DFT results

Compound; Symmetry; Case; Functional; Remark; ΔEf [eV]
trigonal RbNaPtF6; P312, No. 149; neutral Na interstitial (Na_{i}), 27-atom host supercell, chemical potentials taken from the elemental phases; DFT-PBEsol; -; -1.59
tetragonal ordered Cd0.25Hg0.25Zn0.5S; I-4, No. 82; neutral Cd vacancy (VCd), 32-atom host supercell, chemical potentials taken from the elemental phases; DFT-PBEsol; -; 3.64
tetragonal Sc5GaTe4; I4/m, No. 87; neutral Sc vacancy (VSc) (next to 1 Ga and 5 Te), 30-atom host supercell, chemical potentials taken from the elemental phases; PET-OMAD-S (machine-learned potential); -; 1.84
In2Al2N3P; Pm; neutral Al vacancy (next to 3 N and 1 P), 32-atom cell, from the pure elements; MACE-MPA-0 (machine-learned potential); -; 2.84
tetragonal CsZn4P2As; P4/mmm, No. 123; neutral P vacancy (VP), 32-atom host supercell, chemical potentials taken from the elemental phases; MS0; doubtful: it includes the strain energy of another functional's geometry; 2.06
tetragonal La2PdCu3Al4; P-4m2, No. 115; neutral La-on-Pd antisite (LaPd), 40-atom host supercell, chemical potentials taken from the elemental phases; r2SCAN+SOC; -; 2.64
monoclinic CsSc3Cu2Te6; C2/m, No. 12; neutral Sc vacancy (VSc) (6-fold site), 36-atom host supercell, chemical potentials taken from the elemental phases; DFT-PBEsol; doubtful; 4.27
monoclinic Ga4Al4N5As3; Cm, No. 8; neutral Ga vacancy (VGa) (next to 2 N), 32-atom host supercell, chemical potentials taken from the elemental phases; DFT-r2SCAN; -; 0.92
cubic Sr4TaTi3O12; Im-3m, No. 229; neutral interstitial B (B_{i}), 40-atom host supercell, chemical potentials taken from the elemental phases; GAM; doubtful: it includes the strain energy of another functional's geometry; 5.99
tetragonal Pt8In2P; P4/mmm, No. 123; neutral P-on-Pt antisite (PPt) (site 3 of 3), 33-atom host supercell, chemical potentials taken from the elemental phases; DFT-PBEsol; -; 1.28
tetragonal Zr3Pd2In; P4/mmm, No. 123; neutral Pd-on-In antisite (PdIn), 24-atom host supercell, chemical potentials taken from the elemental phases; DFT-r2SCAN; -; 0.20
tetragonal TiCoNi2Al4; P4/mmm, No. 123; neutral Al vacancy (VAl), 32-atom host supercell, chemical potentials taken from the elemental phases; SevenNet-0 (machine-learned potential); -; 1.71
orthorhombic FeNiB; Pmma, No. 51; neutral Fe vacancy (VFe) (11-fold site), 36-atom host supercell, chemical potentials taken from the elemental phases; DFT-r2SCAN; -; 1.56
monoclinic ordered Sn0.5Ge0.5; Cm, No. 8; neutral Ge vacancy (VGe) (next to 2 Ge and 2 Sn), 36-site supercell, μ_Sn at the Sn-rich limit; r2SCAN+SOC; doubtful: it includes the strain energy of another functional's geometry; 1.75
Hf3NbAl2C2; P3m1; neutral C-on-Al antisite (next to 6 Al and 6 Hf), 32-atom cell, from the pure elements; PET-OMAD-S (machine-learned potential); -; 2.94
tetragonal Fe5Co2Ni; I4/mmm, No. 139; neutral Ni-on-Co antisite (NiCo), 32-atom host supercell, chemical potentials taken from the elemental phases; DFT-PBEsol; -; 0.32